Simulation summary

SrIn2(P2O7)2 (C2/c) by r²SCAN => second-order elastic constant C46 -6.3 GPa
RbSr2IO6 (R-3) by r²SCAN => energy separation between the two highest valence bands 0.06 eV
LaAuSb2 (I4/mmm) by r2SCAN+rVV10 => electric field gradient (EFG) V_zz at lanthanum nuclei 1.40 ×10²¹ V/m², quadrupole asymmetry parameter for lanthanum 0.00, absolute value of the nuclear quadrupole coupling constant of lanthanum 6.99 MHz, highest nuclear quadrupole resonance frequency of lanthanum 1.50 MHz
Ni2PtSi (P4/mmm) by r²SCAN => real part of the dielectric constant at a wavelength of 633 nm -8.5, imaginary permittivity ε″ at 633 nm 40